Simulation summary

compound  space group  method  mean atomic volume [Å³ per atom]
magnesium tin nitride  I4̄2d, no. 122  DFT (r2SCAN)  13.9